compound, space group, system, method, remark, result
(100) TaNbWSi₆ surface, "Fmm2, no. 42", 4.6-Å-thick slab, r2SCAN+D3(BJ)-ATM+SOC, doubtful: it includes the strain energy of another functional's geometry, surface energy 2.36 J/m2
Li4Ba2As3P, Amm2, -, HSE06 hybrid DFT, -, energy of formation -0.98 eV/atom
(101̄1) lanthanum yttrium oxide surface, "P6/mmm, no. 191", 4.0-Å-thick slab, HSE06 hybrid DFT, -, surface energy 0.64 J/m2
Zr₄C₃Si, "P6₃/mmc, no. 194", "neutral interstitial H atom (Hᵢ), 64-atom supercell, referenced to the pure elements", DFT-LDA, doubtful: it includes the strain energy of another functional's geometry, defect formation energy -0.21 eV
(010) In₄GaAs₄Sb surface, "Cm, no. 8", 4.3-Å-thick slab, HSE06 hybrid DFT, -, electron affinity 3.36 eV
Hf₅Pd₃, "P4/mmm, no. 123", -, DFT (PBEsol), without LO-TO splitting, top optical phonon 163 cm-1
PdZnF₄, "I4̄, no. 82", "neutral native F interstitial (Fᵢ), 24-site supercell", r2SCAN meta-GGA, -, calculated widest gap near the Fermi level 0.846 eV; calculated gap between filled and empty levels 0.846 eV
Au₃Ag₄, "Immm, no. 71", -, DFT (PBEsol), -, elastic Debye temperature 204.7 K